- 4H-SiC (space group P63mc), S on C's site next to Ti on Si's site, 4H polytype, charge 0, spin 1, on the quasi-cubic site of C and the quasi-cubic site of Si, about C3v symmetry, nucleus: Si with 4 C at 1.81 to 1.91 Å, 3.17 Å from the atom with the most spin, mean of 6 alike: hybrid DFT (HSE06) (remark: the isotropic part lacks core polarization) isotropic HFCC of ²⁹Si -5.63 MHz, anisotropic ²⁹Si hyperfine constant b (A∥ = a + 2b) -0.43 MHz
- silicon (Si), Sb_Si–S_Si pair, charge 0, spin 1/2, about C3v symmetry, nucleus: Si with 4 Si at 2.35 to 2.37 Å, 3.75 Å from the atom with the most spin, mean of 6 alike: PBEsol on HSE06 geometries (remark: the cell is far too small for this state; the isotropic part lacks core polarization) isotropic HFCC of ²⁹Si -13.0 MHz, anisotropic ²⁹Si hyperfine constant b (A∥ = a + 2b) -0.59 MHz